Task: estimate the r²SCAN molecular dynamics result for the recoil ejection of Si(NH2) from the surface of Si(100)-(2×1), with one NH2 and one H on each dimer, and every NH2 on the same side of the row (kick along the outward normal to the group Si(NH2) as a whole, which has 3 Si-Si bonds to the surface and whose Si lies 2.25 Å below the highest atom, 1.18 nm² cell at 0 K, one trajectory after a recoil of 8.5 eV).
Answer: greatest force pulling the Si(NH2) back 4.61 eV/Å, rise of the Si(NH2) at the greatest force 1.14 Å, angle of its flight from the normal (as the Si(NH2) comes clear) 50 degrees, kinetic energy of its lateral motion (as the Si(NH2) comes clear) 0.56 eV, kinetic energy of its rotation and vibration (as the Si(NH2) comes clear) 0.17 eV and kinetic energy of the slab (as the Si(NH2) comes clear) 0.66 eV

Q: What does r²SCAN molecular dynamics give for the recoil ejection of Si(NH2) from the surface of β polymorph of Si3N4 with 6.0 NH2 and 6.0 NH per nm² on its (0001) facet (kick along the outward normal to the group Si(NH2) as a whole, which has 3 Si-N bonds to the surface and whose Si lies 2.27 Å below the highest atom, 1.50 nm² cell at 0 K, one trajectory after a recoil of 22.62 eV)?
A: The greatest force pulling the Si(NH2) back is 9.43 eV/Å, the rise of the Si(NH2) at the greatest force is 1.16 Å, the angle of its flight from the normal (as the Si(NH2) comes clear) is 33 degrees, the kinetic energy of its lateral motion (as the Si(NH2) comes clear) is 1.16 eV, the kinetic energy of its rotation and vibration (as the Si(NH2) comes clear) is 0.83 eV and the kinetic energy of the slab (as the Si(NH2) comes clear) is 3.57 eV.